Relaxed structures from a DFT study of Ge on Sb's site at the Sb core of the 30° Shockley partial in GaSb (F-43m)

They can include metastable forms and reference structures, such as a clean host or a free molecule. Learned potentials proposed many of the starting structures, and made any amorphous part.

The defect in the dipole's cell (Ga288GeSb287, charge +1), relaxed in r2SCAN:
576
Lattice="23.1983 -21.2788 1.0439 21.9976 21.2788 -0.9209 0 0 17.3492" pbc="T T T"
Sb 13.516 10.179 -0.391
Ga 16.039 11.051 -0.253
Ga 31.075 11.073 -0.317
Sb 18.597 6.633 -0.202
Sb 26.126 6.625 -0.169
Ga 21.107 7.508 -0.169
Ga 28.623 7.506 -0.225
Sb 21.082 10.166 -0.184
Sb 28.591 10.159 -0.233
Ga 23.588 11.046 -0.18
Sb 16.07 13.717 -0.223
Ga 18.591 14.594 -0.153
Ga 26.093 14.592 -0.176
Ga 18.657 3.977 -0.129
Ga 26.198 3.97 -0.107
Sb 23.593 13.705 -0.142
Sb 26.127 17.248 -0.094
Sb 18.661 17.255 -0.06
Ga 21.183 18.153 -0.038
Sb 13.986 -0.483 0.125
Ga 16.428 0.437 0.053
Ga 23.823 0.429 0.052
Ga 14.021 -3.137 0.308
Ga 29.068 -3.097 0.266
Sb 31.694 -7.504 0.434
Sb 34.228 -3.879 0.434
Ga 11.608 -6.805 0.492
Ga 34.212 -6.566 0.535
Sb 11.61 -4.198 0.481
Sb 9.08 -7.575 0.632
Ga 6.614 -3.117 0.753
Ga 36.774 -3.04 0.927
Sb 6.673 -0.443 0.889
Ga 4.239 0.477 1.029
Sb 44.602 -0.458 1.179
Ga 42.125 0.445 1.25
Sb 4.578 3.119 1.301
Sb 36.938 -0.395 1.414
Ga 7.141 3.975 1.364
Sb 7.187 6.641 1.478
Ga 37.32 4.056 1.623
Sb 37.357 6.695 1.663
Ga 9.72 7.498 1.689
Sb 10.353 -0.668 1.843
Sb 12.354 3.031 1.821
Sb 34.835 3.217 1.828
Ga 32.362 7.568 1.799
Sb 32.341 10.207 1.823
Ga 12.256 11.094 1.751
Ga 14.852 3.967 1.944
Sb 14.806 6.63 1.858
Sb 29.887 6.636 1.934
Sb 17.308 10.174 1.929
Ga 27.34 11.042 1.943
Ga 29.948 3.98 2.005
Sb 22.368 6.625 2.01
Ga 17.322 7.512 1.952
Ga 24.87 7.504 2
Sb 24.84 10.16 1.986
Ga 19.822 11.051 1.982
Sb 19.84 13.712 2.021
Sb 27.335 13.695 1.974
Ga 22.35 14.596 2.035
Sb 32.522 -0.437 2.131
Sb 19.933 3.089 2.064
Sb 27.462 3.089 2.065
Ga 22.436 3.968 2.076
Sb 22.406 17.256 2.128
Ga 24.914 18.153 2.098
Sb 25.129 -0.454 2.211
Ga 12.701 0.411 2.247
Ga 20.082 0.437 2.241
Ga 27.622 0.433 2.168
Ga 22.771 -17.267 2.345
Sb 17.594 -0.45 2.282
Sb 20.268 -18.167 2.384
Sb 22.84 -14.611 2.434
Ga 25.352 -13.727 2.442
Ga 22.833 -6.642 2.443
Sb 22.769 -3.986 2.371
Ga 17.746 -3.104 2.397
Ga 25.273 -3.108 2.375
Ga 17.852 -13.708 2.498
Sb 17.856 -11.057 2.524
Sb 25.374 -11.067 2.476
Ga 20.355 -10.177 2.476
Ga 27.89 -10.189 2.521
Sb 20.33 -7.522 2.458
Sb 27.881 -7.528 2.495
Ga 15.312 -6.658 2.537
Sb 15.266 -4.006 2.48
Sb 30.354 -3.98 2.478
Ga 32.864 -3.055 2.531
Ga 30.396 -6.641 2.577
Ga 10.343 -3.216 2.587
Sb 32.943 -11.099 2.685
Ga 12.849 -10.212 2.66
Sb 12.83 -7.57 2.685
Sb 35.477 -7.503 2.738
Ga 34.811 0.705 2.667
Ga 7.83 -6.699 2.815
Sb 7.851 -4.058 2.869
Ga 38.009 -6.657 2.978
Ga 8.149 0.429 2.952
Sb 38.067 -3.994 3.071
Ga 40.613 -3.129 3.16
Sb 3.065 -0.457 3.204
Ga 0.591 0.454 3.282
Sb 40.891 -0.473 3.403
Ga 38.422 0.393 3.514
Sb 8.438 3.05 3.524
Sb 38.542 3.085 3.738
Ga 36.114 7.562 3.85
Ga 10.999 3.877 3.913
Sb 10.995 6.57 3.89
Sb 13.515 10.177 3.948
Ga 33.629 4.171 3.988
Sb 33.591 6.778 3.98
Ga 13.512 7.497 4.001
Ga 31.094 11.061 4.016
Sb 18.592 6.628 4.137
Ga 28.633 7.519 4.108
Sb 28.597 10.171 4.102
Ga 16.036 11.058 4.086
Sb 16.059 13.726 4.119
Sb 16.143 3.087 4.156
Sb 31.21 3.091 4.158
Ga 18.656 3.969 4.213
Ga 26.201 3.969 4.228
Sb 26.138 6.626 4.166
Ga 21.103 7.506 4.17
Sb 21.083 10.166 4.152
Ga 23.59 11.049 4.157
Sb 23.604 13.71 4.192
Ga 18.581 14.595 4.192
Ga 26.109 14.598 4.159
Sb 26.164 17.258 4.238
Ga 31.279 0.409 4.31
Sb 23.708 3.087 4.254
Sb 18.642 17.256 4.292
Ga 21.16 18.151 4.307
Sb 21.386 -0.45 4.395
Sb 28.807 -0.455 4.392
Ga 16.277 0.439 4.424
Ga 23.874 0.434 4.373
Sb 24.007 -18.161 4.51
Ga 26.531 -17.264 4.518
Ga 21.507 -3.104 4.531
Sb 13.776 -0.477 4.533
Ga 19.024 -17.272 4.569
Sb 19.089 -14.613 4.65
Sb 26.603 -14.606 4.615
Ga 21.589 -13.725 4.609
Sb 21.604 -11.066 4.643
Ga 24.111 -10.184 4.64
Sb 24.092 -7.526 4.621
Ga 26.603 -6.652 4.648
Ga 19.076 -6.645 4.629
Sb 19.016 -3.991 4.562
Sb 26.544 -3.994 4.568
Ga 14.003 -3.124 4.643
Ga 29.052 -3.101 4.61
Ga 29.129 -13.729 4.678
Sb 29.161 -11.063 4.703
Ga 16.607 -10.181 4.704
Sb 16.582 -7.532 4.691
Sb 14.119 -11.083 4.795
Ga 31.686 -10.18 4.826
Sb 31.7 -7.502 4.77
Ga 11.545 -6.636 4.838
Sb 11.511 -3.967 4.841
Sb 34.248 -3.881 4.768
Ga 34.22 -6.568 4.868
Sb 9.071 -7.57 4.968
Ga 6.678 -3.139 5.085
Ga 36.817 -3.083 5.244
Sb 6.936 -0.473 5.183
Ga 34.898 0.699 5.181
Ga 4.435 0.449 5.325
Sb 44.517 -0.458 5.549
Ga 42.037 0.448 5.637
Sb 4.603 3.109 5.628
Sb 37.184 -0.465 5.698
Ga 7.149 3.975 5.684
Sb 7.196 6.641 5.802
Ga 37.346 4.061 5.919
Sb 37.367 6.699 5.997
Ga 9.727 7.496 6.02
Sb 34.876 3.197 6.079
Ga 12.256 11.096 6.089
Sb 12.317 3.023 6.185
Sb 14.794 6.616 6.202
Ga 32.355 7.577 6.183
Sb 32.339 10.213 6.182
Ga 14.841 3.947 6.291
Ga 29.939 3.985 6.305
Sb 22.372 6.625 6.344
Sb 29.879 6.641 6.273
Ga 17.314 7.503 6.289
Ga 24.873 7.503 6.333
Sb 17.305 10.167 6.263
Sb 24.839 10.158 6.322
Ga 19.821 11.044 6.318
Ga 27.338 11.035 6.282
Sb 27.327 13.686 6.319
Sb 32.746 -0.381 6.413
Sb 19.941 3.091 6.4
Sb 27.455 3.089 6.405
Ga 22.441 3.969 6.412
Sb 19.844 13.706 6.353
Ga 22.354 14.594 6.368
Ga 24.924 18.157 6.423
Ga 20.114 0.439 6.538
Sb 22.416 17.254 6.453
Sb 17.634 -0.454 6.557
Sb 25.092 -0.457 6.578
Ga 27.572 0.433 6.551
Sb 20.252 -18.165 6.727
Ga 22.761 -17.265 6.687
Sb 22.766 -3.988 6.715
Ga 17.751 -3.108 6.719
Ga 25.268 -3.11 6.717
Sb 22.834 -14.608 6.773
Ga 17.859 -13.704 6.831
Ga 25.346 -13.719 6.781
Sb 25.375 -11.059 6.813
Ga 20.356 -10.176 6.817
Sb 20.328 -7.521 6.803
Sb 27.891 -7.517 6.831
Ga 22.83 -6.644 6.785
Sb 15.27 -4.009 6.8
Sb 30.378 -3.958 6.809
Ga 12.569 0.417 6.761
Sb 17.858 -11.055 6.866
Ga 27.894 -10.181 6.86
Ga 15.319 -6.663 6.862
Ga 30.41 -6.624 6.91
Ga 32.893 -3.017 6.852
Sb 32.945 -11.101 7.02
Ga 12.85 -10.217 6.962
Sb 12.834 -7.576 6.952
Sb 35.472 -7.502 7.08
Ga 10.312 -3.257 7.13
Ga 7.822 -6.72 7.162
Sb 7.819 -4.081 7.249
Ga 38.001 -6.653 7.33
Sb 38.047 -3.988 7.439
Ga 40.588 -3.116 7.512
Sb 3.117 -0.451 7.47
Ga 7.94 0.476 7.483
Ga 0.64 0.456 7.56
Sb 10.292 -0.667 7.749
Sb 40.771 -0.452 7.799
Sb 8.396 3.087 7.883
Ga 38.281 0.482 7.951
Sb 38.513 3.141 8.089
Sb 10.983 6.578 8.234
Ga 36.111 7.57 8.185
Ga 10.98 3.89 8.275
Ga 33.644 4.01 8.3
Sb 33.626 6.667 8.306
Ga 13.506 7.498 8.341
Sb 13.515 10.178 8.284
Ga 28.623 7.505 8.45
Sb 28.591 10.158 8.442
Ga 16.039 11.05 8.422
Ga 31.075 11.07 8.358
Sb 16.162 3.085 8.496
Sb 31.177 3.12 8.484
Ga 18.664 3.98 8.548
Sb 18.599 6.636 8.473
Sb 26.126 6.625 8.506
Ga 21.109 7.509 8.507
Sb 21.083 10.167 8.491
Ga 23.589 11.046 8.495
Sb 16.069 13.716 8.452
Sb 23.593 13.705 8.533
Ga 18.591 14.594 8.522
Ga 26.093 14.59 8.5
Ga 31.406 0.477 8.556
Sb 23.704 3.084 8.595
Ga 26.198 3.97 8.568
Sb 26.124 17.247 8.582
Sb 18.662 17.255 8.615
Ga 21.184 18.153 8.638
Sb 21.33 -0.45 8.75
Sb 28.912 -0.446 8.689
Ga 16.454 0.445 8.736
Ga 23.822 0.429 8.728
Sb 24.017 -18.161 8.838
Ga 26.54 -17.266 8.845
Sb 14.01 -0.48 8.832
Ga 19.02 -17.268 8.915
Sb 26.608 -14.608 8.943
Sb 18.998 -3.986 8.904
Sb 26.556 -3.986 8.903
Ga 21.493 -3.104 8.87
Ga 29.068 -3.097 8.94
Sb 19.084 -14.61 8.99
Ga 21.587 -13.724 8.95
Ga 29.135 -13.739 9.01
Sb 21.608 -11.066 8.981
Sb 29.162 -11.07 9.039
Ga 16.595 -10.182 9.042
Ga 24.115 -10.182 8.98
Sb 16.564 -7.53 9.034
Sb 24.1 -7.524 8.958
Ga 19.06 -6.642 8.969
Ga 26.612 -6.645 8.984
Ga 14.035 -3.143 8.981
Sb 14.095 -11.059 9.135
Sb 31.694 -7.504 9.109
Sb 34.228 -3.879 9.108
Ga 31.685 -10.183 9.162
Ga 11.612 -6.822 9.173
Ga 34.212 -6.567 9.209
Sb 11.624 -4.21 9.182
Sb 9.079 -7.578 9.309
Ga 6.615 -3.129 9.439
Ga 36.773 -3.04 9.602
Sb 6.657 -0.452 9.597
Ga 4.221 0.478 9.716
Sb 44.605 -0.458 9.854
Ga 42.127 0.445 9.925
Sb 4.573 3.12 9.978
Sb 36.938 -0.395 10.088
Ga 7.132 3.984 10.051
Sb 7.184 6.647 10.154
Ga 37.32 4.056 10.297
Sb 37.357 6.695 10.337
Ga 9.72 7.496 10.368
Ga 12.256 11.094 10.427
Sb 12.353 3.037 10.512
Sb 34.835 3.217 10.503
Sb 14.806 6.631 10.535
Ga 32.362 7.569 10.474
Sb 32.341 10.208 10.499
Ga 14.857 3.969 10.624
Sb 29.887 6.637 10.609
Ga 17.322 7.512 10.627
Sb 17.308 10.174 10.604
Ga 27.339 11.04 10.619
Sb 10.365 -0.677 10.677
Sb 19.934 3.09 10.741
Sb 27.462 3.089 10.74
Ga 29.948 3.981 10.68
Sb 22.368 6.625 10.685
Ga 24.87 7.504 10.675
Sb 24.84 10.16 10.661
Ga 19.822 11.051 10.657
Sb 19.84 13.712 10.696
Sb 27.333 13.692 10.651
Ga 22.35 14.596 10.711
Sb 32.522 -0.437 10.805
Ga 27.622 0.434 10.843
Ga 22.437 3.968 10.751
Sb 22.407 17.256 10.803
Ga 24.915 18.153 10.779
Sb 25.129 -0.454 10.886
Ga 20.081 0.438 10.921
Ga 22.772 -17.268 11.021
Sb 22.769 -3.986 11.046
Sb 17.591 -0.448 10.974
Ga 12.735 0.429 10.959
Sb 20.268 -18.167 11.059
Sb 22.841 -14.611 11.109
Ga 25.353 -13.728 11.118
Sb 20.33 -7.522 11.133
Ga 22.833 -6.642 11.117
Ga 17.745 -3.103 11.073
Ga 25.273 -3.108 11.05
Ga 17.852 -13.708 11.173
Sb 17.856 -11.057 11.199
Sb 25.375 -11.068 11.151
Ga 20.355 -10.177 11.151
Ga 27.891 -10.191 11.197
Sb 27.881 -7.529 11.17
Ga 15.31 -6.655 11.213
Sb 15.263 -4.001 11.165
Sb 30.354 -3.98 11.152
Ga 32.864 -3.055 11.205
Ga 12.849 -10.21 11.338
Ga 30.396 -6.641 11.251
Ga 10.348 -3.264 11.301
Ga 34.811 0.705 11.341
Sb 32.942 -11.1 11.36
Sb 12.829 -7.568 11.373
Sb 35.477 -7.504 11.413
Ga 7.828 -6.707 11.496
Sb 7.845 -4.066 11.556
Ga 38.008 -6.657 11.653
Sb 38.066 -3.994 11.745
Ga 8.108 0.441 11.671
Ga 40.613 -3.129 11.834
Sb 3.064 -0.458 11.894
Ga 0.589 0.454 11.961
Sb 40.891 -0.473 12.077
Ga 38.422 0.394 12.188
Sb 8.436 3.061 12.204
Sb 38.542 3.085 12.412
Ga 36.114 7.561 12.524
Ga 11.005 3.875 12.616
Sb 10.993 6.568 12.568
Sb 13.515 10.176 12.623
Ga 33.629 4.171 12.663
Sb 33.591 6.778 12.655
Ga 13.51 7.495 12.679
Ga 31.094 11.064 12.693
Sb 16.139 3.086 12.838
Sb 31.21 3.091 12.833
Sb 18.591 6.627 12.813
Sb 26.138 6.627 12.841
Ga 21.102 7.506 12.845
Ga 28.633 7.52 12.783
Sb 21.083 10.166 12.827
Sb 28.598 10.172 12.778
Ga 23.59 11.049 12.833
Ga 16.035 11.057 12.761
Sb 16.058 13.726 12.794
Ga 26.109 14.598 12.838
Sb 23.709 3.087 12.93
Ga 18.653 3.968 12.889
Ga 26.202 3.97 12.903
Sb 23.605 13.709 12.868
Ga 18.581 14.594 12.867
Sb 26.168 17.257 12.915
Ga 23.875 0.434 13.047
Ga 31.279 0.409 12.985
Sb 18.641 17.255 12.967
Ga 21.16 18.151 12.983
Sb 21.388 -0.45 13.071
Sb 28.807 -0.455 13.066
Ga 16.255 0.437 13.114
Sb 24.007 -18.161 13.186
Ga 19.024 -17.272 13.243
Ga 26.532 -17.265 13.201
Sb 19.014 -3.99 13.238
Sb 26.545 -3.994 13.243
Ga 21.506 -3.105 13.205
Sb 19.089 -14.614 13.324
Sb 26.603 -14.607 13.291
Ga 21.589 -13.725 13.284
Sb 21.604 -11.066 13.318
Ga 24.111 -10.185 13.315
Sb 24.092 -7.526 13.296
Ga 26.603 -6.652 13.323
Ga 19.075 -6.644 13.303
Ga 13.987 -3.11 13.321
Ga 29.053 -3.101 13.284
Sb 13.746 -0.461 13.27
Ga 29.13 -13.732 13.361
Sb 29.162 -11.065 13.38
Ga 16.607 -10.179 13.378
Sb 16.581 -7.529 13.367
Sb 31.7 -7.502 13.444
Sb 34.248 -3.881 13.442
Sb 14.12 -11.084 13.471
Ga 31.686 -10.18 13.501
Ga 11.543 -6.621 13.526
Ga 34.22 -6.568 13.543
Sb 9.073 -7.567 13.65
Sb 11.501 -3.953 13.572
Ga 6.683 -3.135 13.778
Ga 36.817 -3.083 13.918
Sb 6.945 -0.476 13.903
Ga 34.898 0.699 13.855
Ga 4.446 0.447 14.012
Sb 44.514 -0.459 14.225
Ga 42.034 0.448 14.312
Sb 4.607 3.107 14.307
Sb 37.184 -0.465 14.372
Ga 7.157 3.962 14.382
Sb 7.199 6.632 14.483
Ga 37.346 4.061 14.593
Sb 37.367 6.698 14.671
Ga 9.727 7.497 14.699
Sb 34.876 3.197 14.753
Ga 12.255 11.097 14.764
Sb 12.305 2.981 14.868
Sb 14.789 6.606 14.877
Sb 29.88 6.641 14.948
Ga 32.355 7.578 14.857
Sb 17.303 10.163 14.938
Sb 32.339 10.214 14.857
Ga 14.817 3.933 14.967
Ga 29.939 3.985 14.979
Sb 22.372 6.626 15.019
Ga 17.307 7.498 14.964
Ga 24.874 7.505 15.007
Sb 24.841 10.16 14.997
Ga 19.819 11.042 14.992
Ga 27.34 11.042 14.958
Sb 19.843 13.704 15.028
Sb 27.334 13.693 14.995
Ga 22.353 14.593 15.043
Sb 32.746 -0.381 15.087
Sb 19.94 3.091 15.075
Sb 27.455 3.089 15.08
Ga 22.44 3.969 15.087
Sb 22.416 17.253 15.128
Ga 24.924 18.156 15.098
Sb 17.632 -0.455 15.234
Ga 20.112 0.439 15.212
Ga 27.573 0.433 15.225
Sb 25.093 -0.457 15.252
Sb 20.252 -18.165 15.402
Ga 22.761 -17.266 15.363
Sb 22.834 -14.608 15.448
Sb 22.765 -3.988 15.389
Ga 17.744 -3.109 15.394
Ga 25.268 -3.11 15.391
Ga 17.859 -13.704 15.505
Ga 25.346 -13.719 15.457
Sb 17.858 -11.054 15.539
Sb 25.376 -11.059 15.488
Ga 20.356 -10.176 15.492
Ga 27.894 -10.181 15.536
Sb 20.327 -7.521 15.477
Sb 27.891 -7.517 15.506
Ga 15.317 -6.656 15.536
Ga 22.83 -6.644 15.459
Sb 15.262 -4.004 15.476
Sb 30.378 -3.958 15.483
Ga 32.893 -3.017 15.527
Ga 12.373 0.344 15.483
Ga 12.85 -10.216 15.636
Sb 12.835 -7.577 15.629
Ga 30.41 -6.625 15.584
Sb 32.944 -11.101 15.695
Sb 35.472 -7.502 15.754
Ga 7.827 -6.696 15.84
Ga 10.308 -3.078 15.842
Sb 7.852 -4.06 15.932
Ga 38.001 -6.653 16.004
Sb 38.046 -3.987 16.113
Sb 3.112 -0.451 16.145
Ga 40.588 -3.116 16.186
Ga 8.121 0.396 16.171
Ga 0.638 0.456 16.235
Ge 10.286 -0.679 16.404
Sb 40.769 -0.452 16.474
Ga 38.28 0.482 16.625
Sb 8.41 3.05 16.565
Sb 38.513 3.141 16.763
Ga 10.971 3.895 16.937
Sb 10.987 6.58 16.908
Ga 36.111 7.568 16.859
Ga 33.645 4.01 16.975
Sb 33.626 6.666 16.98
Ga 13.506 7.5 17.014
Ga 31.406 0.476 17.23
Sb 16.156 3.08 17.166
Sb 31.177 3.12 17.159
Sb 23.704 3.085 17.269
Sb 21.333 -0.45 17.422
Sb 28.912 -0.446 17.364
Sb 24.017 -18.161 17.513
Ga 26.541 -17.267 17.521
Ga 21.492 -3.104 17.543
Ga 19.02 -17.268 17.589
Sb 26.608 -14.609 17.618
Ga 21.586 -13.724 17.625
Sb 24.1 -7.523 17.632
Ga 19.06 -6.642 17.643
Sb 18.998 -3.986 17.576
Sb 26.556 -3.985 17.577
Sb 19.084 -14.61 17.665
Ga 29.137 -13.74 17.686
Sb 21.608 -11.065 17.656
Sb 29.163 -11.071 17.714
Ga 16.595 -10.182 17.716
Ga 24.115 -10.182 17.654
Sb 16.564 -7.53 17.706
Ga 26.611 -6.645 17.658
Sb 14.096 -11.061 17.808
Ga 31.685 -10.183 17.837
